Computed values

Formula, Symmetry, Case, Method, Result
tetragonal In₅As₂Sb₃, "I4̄m2, no. 119", -, DFT (PBE), single-crystal elastic constant C44 26.97 GPa; Poisson's ratio from the Hill-averaged bulk and shear moduli 0.281; HV (empirical estimate) 3.151 GPa; longitudinal wave velocity of the polycrystalline aggregate 3.572 km s⁻¹; isotropic aggregate VS 1.971 km s⁻¹; θD from elastic constants 202.5 K
tetragonal In₂GaSb₃(100) slab, "I4̄m2, no. 119", t_film = 9.0 Å, DFT (PBEsol), ionization energy 4.52 eV